Calculated properties

Compound	Space group	Method	Result
magnesium gallium aluminum selenide MgGaAlSe4	I-4	r²SCAN+rVV10	elastic modulus c11 57.2 GPa; elastic modulus c12 25.4 GPa; elastic modulus c13 35.0 GPa; elastic modulus c33 57.6 GPa; elastic modulus c44 33.3 GPa; elastic modulus c66 26.6 GPa
scandium nickel germanide Sc2Ni2Ge3	Cmcm	r2SCAN	elastic modulus c44 76.3 GPa; elastic modulus c55 87.1 GPa; elastic modulus c66 63.1 GPa